Calculated properties

When Sn on In's site next to a vacancy of In in CuAu-I ordered InGaAs2 (P-4m2) (an ordered alloy, in its lowest form at each charge) is calculated with HSE06 hybrid DFT (remark: the spin is unsure; not checked against measurements), the algebraically smallest eigenvalue of Pij, the elastic dipole tensor, in the 0 charge state (positive if the crystal expands) is -12.5 eV, the intermediate eigenvalue of the elastic dipole tensor in charge state 0 (positive for lattice expansion) is -8.3 eV and the largest eigenvalue of the defect force-dipole tensor at charge 0 (positive when the defect expands the lattice) is -4.6 eV.

When solute Y atoms in iridium (No. 225) is calculated with RPBE on r²SCAN geometries (remark: the same calculation in r2SCAN missed its lab check on differences between solutes), the activation energy for vacancy-mediated diffusion at equilibrium, referenced to the most stable site is 3.37 eV.

When O bound to the B vacancy in niobium diboride (No. 191) is calculated with PBEsol on rescaled r²SCAN geometries (remark: not checked against measurements; the real crystal is probably full of vacancies, unlike this ideal one), the base-10 logarithm of the number of vacancies per host atom needed to bind half of the oxygen atoms at 100 °C is -17.0, the base-10 logarithm of the number of vacancies per host atom needed to bind half of the oxygen atoms at 400 °C is -9.9 and the base-10 logarithm of the number of vacancies per host atom needed to bind half of the oxygen atoms at 800 °C is -6.6.

We ran transition-state theory on r²SCAN+rVV10 on the reaction Zn-O + NH3 → Zn-NH2 + H-O of one molecule with one Zn-O bond in InGaZnO4 in non-crystalline form (at one 1.97 Å bond picked as typical, with the attacked Zn bonded to 5 O, and the leaving O to 1 Zn and 3 In at angles of 92°, 115° and 139° to the bond) (remark: not checked against measurements; a learned potential made the glass; other bonds change too; the search is unsure in glasses with a metal; the attacked bond doesn't fully break; no tunnelling or back reaction) and found that its common logarithm of the rate per bond in s⁻¹ at sorption equilibrium with 1 bar of gas at 400 °C is -9.1 and its common logarithm of the rate per bond in s⁻¹ at sorption equilibrium with 1 bar of gas at 900 °C is -3.1.

When an individual H atom on the (0001) surface of Mg is calculated with RPBE (remark: not checked against measurements), the energy of adsorption from the free atom (negative for stable adsorption) is -2.251 eV.

We ran r2SCAN meta-GGA on P on Si's site near the interface of SiO2 on Si(001) (model 3) (1.5 Å into the amorphous SiO2 from interface 2, at a site bonded to 4 O) (remark: one site in one model; one charge is only metastable; includes a wider rearrangement of the stack; not converged with the cell's size; the same calculation in HSE06 missed its lab check) and found that its (+1/-1) charge transition level above the Si VBM is 1.14 eV and its (0/-1) charge transition level above the Si VBM is 1.15 eV.

We ran r2SCAN meta-GGA on a Ga atom (bonded to 4 O; 3.00 Å from the defect) at interstitial H (charge -1; as a hydroxyl; nearest metals Ga at 2.4 Å, Zn at 2.5 Å, Zn at 2.5 Å, Ga at 2.8 Å and Ga at 3.0 Å) in amorphous Ga-Zn oxide (Ga:Zn = 1:1) (remark: such values missed their lab check; a learned potential made the glass; metals trap two of the electrons) and found that its ⁷¹Ga QCC (C_Q) is -14.0 MHz and its electric field gradient asymmetry parameter is 0.85.

We ran r²SCAN+rVV10 on the etch step CCl4(g) → CCl3 (on 2 Al) + Cl (on 1 Al), where the CCl3 is held only through its Cl, with no bond from its C to the surface (CCl4 breaking its C-Cl bond) on bare AlN(10-10) (0.93 nm² cell) and found that its scissile Cl–C bond length in the transition structure is 2.45 Å.

We ran optB88-vdW//rev-vdW-DF2 on the reaction CH3CH(CH)NCHCNC(CH3)CH3* → CH3C(CH3)NCCHN* + CH3CHCH* on Co/Si-terminated CoSi2(110) (remark: not checked against measurements) and found that its ΔE of reaction with adsorbates at infinite separation is -0.39 eV.

When Cd on Ti's site in tetragonal SrTiO3 (I4/mcm) (net spin 0 μB at charge 0 and 1 μB at charge -1) is calculated with HISS (remark: one charge is never the lowest (negative U); one vibration describes it poorly; depends on the cell's size; may include a distortion of the host itself; from an extrapolated curve; such values missed their lab check), the Huang–Rhys factor in charge state 0, starting from the geometry of charge state -1 is 60 and the Huang–Rhys factor in charge state -1, starting from the geometry of charge state 0 is 150.

When a Ga atom (bonded to 4 O; 2.15 Å from the defect) at an O vacancy (charge +2; the missing O was bonded to 1 Ga and 2 Zn; nearest metals Ga at 2.2 Å, Zn at 2.4 Å, Zn at 2.6 Å, Ga at 3.2 Å and Ga at 3.5 Å) in amorphous InGaZnO_x (In/Ga/Zn molar ratio 1/4/1) is calculated with r2SCAN meta-GGA (remark: such values missed their lab check; a learned potential made the glass; includes a lasting rearrangement of the glass), the ⁷¹Ga QCC (C_Q) is 42.3 MHz and the electric field gradient asymmetry parameter is 0.68.

We ran r²SCAN on HSE06 geometries on Y(C) in carbon (No. 227) (charge +2, spin 3/2, about C3v symmetry, nucleus: C with 4 C at 1.52 to 1.55 Å, 2.21 Å from the atom with the most spin, mean of 3 alike) (remark: the ground state is unsure) and found that its site spin magnetisation (Voronoi-cell integration) is 0.034 electrons.